{"formula": "β-ZrF4(-111)", "case": "ligand transfer F* + Ga(CH3)3 → CH3* + GaF(CH3)2, which hands CH3 to a top Zr atom (originally bonded to 6 F), 1.80 nm² cell", "xc": "rev-vdW-DF2//r2SCAN+rVV10", "remark": "not checked against measurements", "energy of the most strongly bound state found (relative to the separated reactants) [eV]": -0.52, "reaction energy (from the most strongly bound state found to the separated products) [eV]": 1.62}
{"formula": "amorphous Al₂O₃ with 7.2 F/nm²", "case": "ligand transfer F* + SiCl2(CH3)2 → Cl* + SiFCl(CH3)2, which hands Cl to a top Al atom (originally bonded to 2 O and 2 F), 1.11 nm² surface cell", "xc": "HSE06-D3(BJ)//r2SCAN+rVV10", "remark": "not checked against measurements; one patch of a glass that a learned potential made; the surface is metastable, as it has a lower form", "energy of the most strongly bound state found (relative to the separated reactants) [eV]": -1.33, "reaction energy (from the most strongly bound state found to the separated products) [eV]": 1.09}
{"formula": "InF3(01-12)", "case": "ligand transfer F* + SiBr4 → Br* + SiFBr3, which hands Br to a top In atom (originally bonded to 6 F), 1.17 nm² cell", "xc": "r2SCAN+rVV10", "remark": "not checked against measurements", "energy of the most strongly bound state found (relative to the separated reactants) [eV]": -1.61, "reaction energy (from the most strongly bound state found to the separated products) [eV]": 0.57}
{"formula": "α-AlF3(01-12) with one added AlF3 unit", "case": "ligand transfer F* + AlCl3 → Cl* + AlFCl2, which hands Cl to the added Al atom (originally bonded to 5 F), 1.92 nm² cell", "xc": "RPBE//r2SCAN+rVV10", "remark": "not checked against measurements", "energy of the most strongly bound state found (relative to the separated reactants) [eV]": -1.46, "reaction energy (from the most strongly bound state found to the separated products) [eV]": 1.55}
{"formula": "(010) surface of fluorinated β-Ga₂O₃, 11.6 F atoms/nm²", "case": "ligand transfer F* + Hhfac → hfac* + HF, which hands hfac to a top Ga atom (originally bonded to 3 F and 2 O), 1.37 nm² surface cell", "xc": "r2SCAN+rVV10", "remark": "not checked against measurements; the surface is metastable, as it has a lower form", "energy of the most strongly bound state found (relative to the separated reactants) [eV]": -2.15, "reaction energy (from the most strongly bound state found to the separated products) [eV]": 1.10}
{"formula": "fluorinated wurtzite ZnO (10-10) surface with an F coverage of 11.9 nm⁻²", "case": "ligand transfer F* + SiCl3(CH3) → Cl* + SiFCl2(CH3), which hands Cl to a top Zn atom (originally bonded to 4 F and 1 O), 1.34 nm² surface cell", "xc": "HSE06-D3(BJ)//r2SCAN+rVV10", "remark": "not checked against measurements; the surface is metastable, as it has a lower form", "energy of the most strongly bound state found (relative to the separated reactants) [eV]": -1.70, "reaction energy (from the most strongly bound state found to the separated products) [eV]": 0.64}
{"formula": "ZnF₂(110) facet", "case": "ligand transfer F* + NbCl5 → Cl* + NbFCl4, which hands Cl to a top Zn atom (originally bonded to 5 F), 1.65 nm² surface cell", "xc": "HSE06-D3(BJ)//r2SCAN+rVV10", "remark": "not checked against measurements", "energy of the most strongly bound state found (relative to the separated reactants) [eV]": -1.85}
{"formula": "fluorinated monoclinic ZrO2(-111), with 18.0 F per nm²", "case": "ligand transfer F* + HBr → Br* + HF, which hands Br to a top Zr atom (originally bonded to 5 F and 3 O), 1.33 nm² cell", "xc": "r2SCAN+rVV10", "remark": "not checked against measurements; the starting site has a lower form; the surface is metastable, as it has a lower form", "energy of the most strongly bound state found (relative to the separated reactants) [eV]": -0.46}
{"formula": "HfF₄(-111) facet", "case": "ligand transfer F* + AlCl(CH3)2 → Cl* + AlF(CH3)2, which hands Cl to a top Hf atom (originally bonded to 6 F), 1.78 nm² surface cell", "xc": "ωB97M-V//r2SCAN+rVV10", "remark": "not checked against measurements", "energy of the most strongly bound state found (relative to the separated reactants) [eV]": -1.80, "reaction energy (from the most strongly bound state found to the separated products) [eV]": 1.78}